Q: What does PBEsol+DMFT give for the (010) surface of W2MoVO8 (space group Cmmm) (6.8 Å film)?
A: The largest long-lived d-shell local moment in the paramagnetic state is 2.574 μ_B and the highest instantaneous on-site magnetic moment of the d electrons is 2.789 μ_B.

Task: estimate the PBEsol+DMFT result for Rh7Cr (space group Fm-3m, cubic) (remark: doubtful: differences from other cells or methods may come from unequal k-meshes, smearings or other settings).
Answer: largest long-lived d-shell local moment in the paramagnetic state 2.302 μ_B and highest instantaneous on-site magnetic moment of the d electrons 2.981 μ_B

Task: estimate the PBEsol+DMFT result for Be substituting for Fe in MnFe2Si (space group Fm-3m) (12.5% Be).
Answer: largest long-lived d-shell local moment in the paramagnetic state 2.651 μ_B and highest instantaneous on-site magnetic moment of the d electrons 2.998 μ_B

Q: What does PBEsol+DMFT give for Ni substituting for Zn in chalcopyrite ZnSiP2 (space group I-42d) (1 in 8)?
A: The largest long-lived d-shell local moment in the paramagnetic state is 0.446 μ_B and the highest instantaneous on-site magnetic moment of the d electrons is 1.014 μ_B.

Q: What does PBEsol+DMFT give for AlCu3Ti2(100) surface (space group Cmmm, orthorhombic) (4.1 Å slab)?
A: The largest long-lived d-shell local moment in the paramagnetic state is 0.702 μ_B, the highest instantaneous on-site magnetic moment of the d electrons is 1.791 μ_B and the mass enhancement m*/m is 1.501.

Task: estimate the PBEsol+DMFT result for Ir5Ru(110) surface (space group P4/mmm, tetragonal) (7.6 Å slab).
Answer: largest long-lived d-shell local moment in the paramagnetic state 0.260 μ_B, highest instantaneous on-site magnetic moment of the d electrons 1.635 μ_B and mass enhancement m*/m 1.042

Q: What does PBEsol+DMFT give for AuCuBa2O4 (space group P4/mmm, tetragonal)?
A: The largest long-lived d-shell local moment in the paramagnetic state is 0.014 μ_B and the highest instantaneous on-site magnetic moment of the d electrons is 0.468 μ_B.

Task: estimate the PBEsol+DMFT result for Pd3MnLa2Sb4 (space group C222, orthorhombic) (remark: not the ground state).
Answer: largest long-lived d-shell local moment in the paramagnetic state 3.510 μ_B and highest instantaneous on-site magnetic moment of the d electrons 3.646 μ_B